First-principles data

* Sr$_{2}$Ni$_{2}$SiGe (space group Pmm2, No. 25): PET-OMat-S (machine-learned potential) Voigt–Reuss–Hill shear modulus 25.86 GPa, E$_{VRH}$ 68.13 GPa
* ScAlO$_{3}$ (space group R$\bar{3}$, No. 148): LDA Voigt–Reuss–Hill shear modulus 105.2 GPa, E$_{VRH}$ 272.8 GPa, elastic stiffness coefficient c$_{11}$ 387.6 GPa, elastic stiffness coefficient c$_{12}$ 184.8 GPa, elastic stiffness coefficient c$_{13}$ 134.0 GPa, elastic stiffness coefficient c$_{33}$ 342.1 GPa [expt.: ScAlO3 (perovskite, Pnma): shear modulus = 140 GPa (isotropic aggregate)]
* Hf$_{2}$ZrS$_{4}$Te$_{2}$ (space group C2/m, No. 12): r2SCAN+D3(BJ) Voigt–Reuss–Hill shear modulus 19.70 GPa, E$_{VRH}$ 48.35 GPa, highest Gamma-point phonon wavenumber of the calculated cell 316.7 cm-1, Poisson's ratio ν$_{H}$ in the Hill approximation 0.227, polycrystalline longitudinal sound velocity 3.088 km/s, transverse sound velocity v$_{t}$ of the polycrystalline aggregate 1.835 km/s
* CaZn$_{4}$Pd (space group Cmmm, No. 65): PET-OMat-S (machine-learned potential) Voigt–Reuss–Hill shear modulus 34.14 GPa, E$_{VRH}$ 88.38 GPa, highest Gamma-point phonon wavenumber of the calculated cell 222.2 cm-1, energy relative to the composition-weighted average of CaPd$_{5}$ and CaZn$_{5}$ in their P6/mmm forms -164.4 meV atom⁻¹, Poisson's ratio ν$_{H}$ in the Hill approximation 0.295, polycrystalline longitudinal sound velocity 4.301 km/s
* CoCu (space group P$\bar{6}$m2, No. 187): MEAM (force field) Voigt–Reuss–Hill shear modulus 63.60 GPa, E$_{VRH}$ 172.3 GPa, elastic stiffness coefficient c$_{11}$ 297.4 GPa, elastic stiffness coefficient c$_{12}$ 152.4 GPa, elastic stiffness coefficient c$_{13}$ 146.6 GPa, elastic stiffness coefficient c$_{33}$ 287.7 GPa
* Hf3TaWC5 (space group Imm2): PET-MAD-S 1.6 (machine-learned potential) Voigt–Reuss–Hill shear modulus 158.8 GPa, E$_{VRH}$ 394.6 GPa, highest Gamma-point phonon wavenumber of the calculated cell 647.6 cm-1, energy relative to the composition-weighted average of Ta$_{4}$WC$_{5}$ and Hf$_{4}$WC$_{5}$ in their Immm forms -6.887 meV atom⁻¹
* Al$_{6}$SiGe (space group P$\bar{6}$m2, No. 187): MACE-MPA-0 (machine-learned potential) Voigt–Reuss–Hill shear modulus 9.63 GPa, E$_{VRH}$ 27.51 GPa, highest Gamma-point phonon wavenumber of the calculated cell 246.8 cm-1, energy relative to the composition-weighted average of Al$_{3}$Ge and Al$_{3}$Si in their P63/mmc forms 5.705 meV atom⁻¹, Poisson's ratio ν$_{H}$ in the Hill approximation 0.429
* SiGeN$_{2}$O (space group P2$_{1}$, No. 4): r2SCAN Voigt–Reuss–Hill shear modulus 81.68 GPa, E$_{VRH}$ 193.9 GPa, energy relative to the composition-weighted average of Si$_{2}$N$_{2}$O and Ge$_{2}$N$_{2}$O in their Cmc21 forms 2.646 meV atom⁻¹, Poisson's ratio ν$_{H}$ in the Hill approximation 0.187, polycrystalline longitudinal sound velocity 7.515 km/s, transverse sound velocity v$_{t}$ of the polycrystalline aggregate 4.664 km/s
* TaNbW$_{12}$ (space group Cmmm, No. 65): GFN1-xTB (tight binding) Voigt–Reuss–Hill shear modulus 136.6 GPa, E$_{VRH}$ 353.6 GPa, highest Gamma-point phonon wavenumber of the calculated cell 287.8 cm-1, energy relative to the composition-weighted average of NbW$_{6}$ and TaW$_{6}$ in their Fmmm forms -44.70 meV atom⁻¹, Poisson's ratio ν$_{H}$ in the Hill approximation 0.294, polycrystalline longitudinal sound velocity 5.189 km/s
* In2Al2BAs5 (space group Cm): PET-MAD-S 1.6+D3(BJ) (machine-learned potential) Voigt–Reuss–Hill shear modulus 39.54 GPa, E$_{VRH}$ 99.88 GPa
* Cd$_{4}$Zn$_{2}$Se$_{3}$Te$_{3}$ (space group Cm, No. 8): LDA Voigt–Reuss–Hill shear modulus 18.47 GPa, E$_{VRH}$ 49.67 GPa
* Al$_{4}$B$_{2}$P$_{5}$N (space group P1, No. 1): PET-MAD-S 1.6 (machine-learned potential) Voigt–Reuss–Hill shear modulus 75.35 GPa, E$_{VRH}$ 184.0 GPa, highest Gamma-point phonon wavenumber of the calculated cell 721.5 cm-1, energy relative to the composition-weighted average of Al$_{6}$P$_{5}$N and B$_{6}$P$_{5}$N in their P31m forms 108.0 meV atom⁻¹, Poisson's ratio ν$_{H}$ in the Hill approximation 0.221, Vickers hardness (empirical model) 11.38 GPa
* Fe$_{2}$CoNi (space group Imm2, No. 44): MEAM (force field) Voigt–Reuss–Hill shear modulus 71.07 GPa, E$_{VRH}$ 190.7 GPa, Poisson's ratio ν$_{H}$ in the Hill approximation 0.342, polycrystalline longitudinal sound velocity 5.959 km/s, transverse sound velocity v$_{t}$ of the polycrystalline aggregate 2.922 km/s, Debye temperature from elastic wave velocities 433.6 K
* IrNiSi$_{2}$ (space group Pmm2, No. 25): MACE-MPA-0 (machine-learned potential) Voigt–Reuss–Hill shear modulus 69.92 GPa, E$_{VRH}$ 185.1 GPa, Poisson's ratio ν$_{H}$ in the Hill approximation 0.324
* BiSb$_{5}$Se$_{2}$Te$_{7}$ (space group Cm, No. 8): SevenNet-l3i5+D3(BJ) (machine-learned potential) Voigt–Reuss–Hill shear modulus 15.59 GPa, E$_{VRH}$ 40.80 GPa, Poisson's ratio ν$_{H}$ in the Hill approximation 0.309
* PdZnAl4 (space group I422): PET-OMat-S (machine-learned potential) Voigt–Reuss–Hill shear modulus 19.04 GPa, E$_{VRH}$ 53.53 GPa, elastic stiffness coefficient c$_{11}$ 129.9 GPa, elastic stiffness coefficient c$_{12}$ 82.54 GPa, elastic stiffness coefficient c$_{13}$ 69.44 GPa, elastic stiffness coefficient c$_{33}$ 151.8 GPa
* Si4GeC2Sn (space group P3m1): PET-MAD-S 1.6 (machine-learned potential) Voigt–Reuss–Hill shear modulus 59.44 GPa, E$_{VRH}$ 150.2 GPa, elastic stiffness coefficient c$_{11}$ 180.5 GPa, elastic stiffness coefficient c$_{12}$ 63.06 GPa, elastic stiffness coefficient c$_{13}$ 55.40 GPa, elastic stiffness coefficient c$_{33}$ 250.3 GPa
* Ga5AlSb6 (space group C222): MACE-MPA-0+D3(BJ) (machine-learned potential) Voigt–Reuss–Hill shear modulus 25.81 GPa, E$_{VRH}$ 67.05 GPa, Poisson's ratio ν$_{H}$ in the Hill approximation 0.299, Vickers hardness (empirical model) 3.897 GPa, polycrystalline longitudinal sound velocity 4.110 km/s, transverse sound velocity v$_{t}$ of the polycrystalline aggregate 2.201 km/s
* CdHgMgZnSe$_{4}$ (space group Aem2, No. 39): PET-MAD-S 1.6 (machine-learned potential) Voigt–Reuss–Hill shear modulus 17.86 GPa, E$_{VRH}$ 47.93 GPa, highest Gamma-point phonon wavenumber of the calculated cell 285.6 cm-1, energy relative to the composition-weighted average of CdHgZn$_{2}$Se$_{4}$ and CdHgMg$_{2}$Se$_{4}$ in their Pmm2 forms 1.566 meV atom⁻¹
* Hf3C2N (space group I4/mmm): PET-OMat-S (machine-learned potential) Voigt–Reuss–Hill shear modulus 179.8 GPa, E$_{VRH}$ 433.4 GPa, elastic stiffness coefficient c$_{11}$ 478.8 GPa, elastic stiffness coefficient c$_{12}$ 149.9 GPa, elastic stiffness coefficient c$_{13}$ 106.5 GPa, elastic stiffness coefficient c$_{33}$ 522.7 GPa
* SnPbGe2Se4 (space group P4/mmm): MACE-MPA-0 (machine-learned potential) Voigt–Reuss–Hill shear modulus 24.49 GPa, E$_{VRH}$ 63.36 GPa, highest Gamma-point phonon wavenumber of the calculated cell 131.6 cm-1, Poisson's ratio ν$_{H}$ in the Hill approximation 0.294, polycrystalline longitudinal sound velocity 3.653 km/s, transverse sound velocity v$_{t}$ of the polycrystalline aggregate 1.974 km/s
* PdCoIr$_{2}$Si$_{8}$ (space group Cmmm, No. 65): MACE-MPA-0 (machine-learned potential) Voigt–Reuss–Hill shear modulus 29.34 GPa, E$_{VRH}$ 83.17 GPa, highest Gamma-point phonon wavenumber of the calculated cell 354.5 cm-1, energy relative to the composition-weighted average of PdCo$_{3}$Si$_{8}$ and PdIr$_{3}$Si$_{8}$ in their Cmmm forms 7.157 meV atom⁻¹
* Cu$_{2}$InGaO$_{4}$ (space group P$\bar{3}$m1, No. 164): PBEsol Voigt–Reuss–Hill shear modulus 43.53 GPa, E$_{VRH}$ 119.1 GPa, elastic stiffness coefficient c$_{11}$ 192.6 GPa, elastic stiffness coefficient c$_{12}$ 88.85 GPa, elastic stiffness coefficient c$_{13}$ 115.3 GPa
* BiSbI6 (space group R-3): PET-OMat-S+D3(BJ) (machine-learned potential) Voigt–Reuss–Hill shear modulus 7.12 GPa, E$_{VRH}$ 17.66 GPa, elastic stiffness coefficient c$_{11}$ 25.85 GPa, elastic stiffness coefficient c$_{12}$ 6.44 GPa, elastic stiffness coefficient c$_{13}$ 5.31 GPa, elastic stiffness coefficient c$_{33}$ 17.86 GPa